Calculated properties

- H_i near the HfO2/GaAs(001) interface with Ga termination, 2.5 Å into the GaAs from interface 2, the lower cation-terminated (001) face of GaAs against HfO2, bonded to 1 As at charge +1, bonded to 1 Ga at charge -1: HSE (remark: one site in one model; this method missed its lab check) Fermi contact coupling of 75As at the atom carrying the most spin, charge state 0 80.5 MHz